DFT results

ωB97M-V//ωB97X-D3(BJ) gives gaseous AlH2(NEtMe) (name: (ethylmethylamido)dihydridoaluminium) a proportion of N 2p character in the vertically ionised molecular orbital of 69 %, a proportion of H 1s character in the vertically ionised molecular orbital of 13 %, a proportion of C 2p character in the vertically ionised molecular orbital of 8 %, a proportion of Al 3p character in the vertically ionised molecular orbital of 7 % and a hole-orbital RMS radius (vertical ionisation) of 1.5 Å.
ωB97M-V//ωB97X-D3(BJ) gives the gas-phase dissociative ionization e⁻ + ZnEt(OtBu) → ZnEt⁺ + OtBu + 2 e⁻ (remark: not checked against measurements) a minimum energy thermochemically required for the reaction at 0 K of 10.76 eV.
transition-state theory on optB88-vdW//r2SCAN+rVV10 gives the reaction aniline → NHPh* + H* (by N-H scission, opening one of the surface's Si-O bonds) on (101) surface of α-cristobalite SiO2 at a coverage of 4.9 OCH3 nm⁻² (1.63 nm² surface unit cell, gas-phase pressure of 10 Pa) (remark: r2SCAN+rVV10 missed its lab check on sticking probabilities; with estimated vibrations) a log10 of the rate constant from the adsorbed state in s⁻¹ at 250 °C of -9.7.
rev-vdW-DF2 predicts that *CHCHO → *C2H2 + *O over Rh(211) has a r(C···O) of the scissile bond in the transition structure of 1.90 Å, a magnitude of the imaginary frequency at the transition state in the rigid-slab approximation of 469 cm-1, a net Bader charge of the adsorbate at the transition state of -0.81 e and a ZPE correction to the forward barrier of -0.06 eV.
HSE06 on r2SCAN geometries gives an O atom (bonded to 2 Ga and 2 Zn; 3.07 Å from the defect) at interstitial H (charge -1; as a hydroxyl; nearest metals Zn at 2.5 Å, Zn at 2.6 Å, Ga at 2.7 Å, Zn at 2.8 Å and Ga at 3.2 Å) in amorphous phase of InGaZnO4 (3 K/ps quench) (remark: such values missed their lab check; a learned potential made the glass; metals trap two of the electrons, and in HSE06 such forms are almost never as stable as charge +1; includes a lasting rearrangement of the glass) a C_Q (e²qQ/h) of ¹⁷O of 2.55 MHz.
PBE0-D3(BJ) predicts that gaseous AlCl2(NHEt) has a magnitude of the dipole moment of 2.43 D, a HOMO level of -7.31 eV, a calculated HOMO-LUMO separation of 6.42 eV, a zero-point vibrational energy of 227.0 kJ/mol, a standard molar entropy at 298 K of 392 J/(mol K) and a strongest IR band position (harmonic) of 612 cm-1.
r2SCAN+rVV10 predicts that HfO2 in the orthorhombic Pbcn structure with 3.12% Al and 3.12% Nb substitution on the cation sublattice (σ = 0, single SQS configuration, Hf30AlNbO64) has a V per cation of 36.01 Å3.
r2SCAN-D4//ωB97X-D3(BJ) predicts that dissociative electron capture by gaseous GeCl3(O2CH) to form the GeCl3⁻ anion and neutral O2CH (remark: not checked against measurements) has a minimum energy thermochemically required for the reaction at 0 K of -0.30 eV.
DD-PBE0 on r2SCAN geometries gives an extra Ga atom in organosilicate glass (SiCOH) with one methyl group to three Si (cell average, taking the minimum-energy configuration from each cell) (remark: not checked against measurements; the glass is a bond-switching model) a (2+/1+) double donor level above the valence band of 2.32 eV and a (1+/0) donor level above the valence band of 6.82 eV.
r2SCAN-D4//ωB97X-D3(BJ) predicts that gas-phase abstraction from InCl3 by CH3 to form InCl2 and CH3Cl (remark: the same calculation in ωB97M-V missed its lab check on activation energies) has a H(TS) − H(separated reactants) at 298 K on the doublet (S = 1/2) surface of 35.2 kJ/mol.
rev-vdW-DF2 gives MoO(NH)(OH)Cl adsorbed on Mo/N-terminated β-Mo2N(001) a shortest Mo_ads–Mo_surf distance of 2.69 Å, a d_min(Cl–Mo), adsorbate Cl to surface Mo of 2.50 Å, a d_min(N–Mo), adsorbate N to surface Mo of 2.01 Å, a d_min(O–Mo), adsorbate O to surface Mo of 1.97 Å, a d(Mo–Cl) in the adsorbate of 2.54 Å and a d(Mo–N) in the adsorbate of 1.90 Å.
optB88-vdW//r2SCAN+rVV10 gives the reaction [C7H5O]* + Ru(tmm)(CO)3 → [C7H5O]Ru(tmm)(CO)2* + CO (Ru(tmm)(CO)3 = tricarbonyl(trimethylenemethane)ruthenium) at a full inhibitor layer of benzaldehyde (bound by benzaldehyde → C7H5O* + ½ H2; 2.5 per nm²) on bare Ru(0001) surface (cell footprint 1.57 nm²) (remark: not checked against measurements) an E(adsorbed products) − E(separated reactants) of 0.35 eV and a reaction energy from the separated reactants to the separated products of 0.60 eV.